Computed values

Calculations on a Zr atom (bonded to 6 O at 1.99 to 2.20 Å; 2.4 Å from the defect's centre; 3.8 Å into the orthorhombic Hf0.5Zr0.5O2 from the interface) at an O vacancy (charge +2; 3.0 Å into the orthorhombic Hf0.5Zr0.5O2 from the interface) in a stack of orthorhombic Hf0.5Zr0.5O2(100) slab supported on non-crystalline SiO2 with HSE06 ΔSCF (remark: atoms' shifts narrowly missed their lab check; one small model of the interface; the alloy is an ordered stand-in) yield a core-level Zr 3d binding-energy shift (relative to the same atom without the defect) of 0.46 eV.
Calculations on a substitutional scandium impurity at the hafnium site (Sc(Hf)) in hafnium zirconate (Pc, no. 7) (polar orthorhombic phase, Hf and Zr in alternate (001) planes, charge -1, atom: Zr with 7 O at 2.01 to 2.28 Å, 3.7 Å from the defect) with PBEsol ΔSCF on r2SCAN geometries (remark: such values missed their lab check, which had only other elements) yield a core-level Zr 3d binding-energy shift (relative to the perfect crystal) of -0.21 eV.
Calculations on a substitutional scandium impurity at the zirconium site (Sc(Zr)) in monoclinic zirconium oxide (P21/c, no. 14) (charge -1, atom: Zr with 7 O at 2.01 to 2.30 Å, 3.9 Å from the defect) with r2SCAN ΔSCF (remark: such values missed their lab check, which had only other elements) yield a core-level Zr 3d binding-energy shift (relative to the perfect crystal) of -0.25 eV, an initial-state part of the Zr 3d shift (relative to the perfect crystal) of -0.25 eV and a final-state (screening) part of the Zr 3d shift (relative to the perfect crystal) of 0.00 eV.
Calculations on a Zr atom (bonded to 7 O at 2.04 to 2.36 Å; 0.3 Å into the amorphous ZrO2 from the interface) in a stack of amorphous SiO2 with an amorphous ZrO2 overlayer with PBEsol ΔSCF on HSE06 geometries (remark: atoms' shifts narrowly missed their lab check; one small model of the interface) yield a core-level Zr 3d binding-energy shift (relative to the mean line inside the amorphous ZrO2) of 0.68 eV, an initial-state part of the Zr 3d shift (relative to the mean line inside the amorphous ZrO2) of 0.54 eV and a final-state (screening) part of the Zr 3d shift (relative to the mean line inside the amorphous ZrO2) of 0.14 eV.
With PBEsol ΔSCF on HSE06 geometries, we obtain for a Zr atom (bonded to 6 O at 2.00 to 2.30 Å; 2.5 Å from the defect's centre; 5.0 Å into the amorphous ZrO2 from the interface) at an O vacancy (charge +2; 3.1 Å into the amorphous ZrO2 from the interface) in a stack of amorphous Al2O3 with an amorphous ZrO2 overlayer (remark: atoms' shifts narrowly missed their lab check; one small model of the interface; includes a wider rearrangement of the stack) a core-level Zr 3d binding-energy shift (relative to the same atom without the defect) of 0.25 eV, an initial-state part of the Zr 3d shift (relative to the same atom without the defect) of 0.30 eV and a final-state (screening) part of the Zr 3d shift (relative to the same atom without the defect) of -0.05 eV.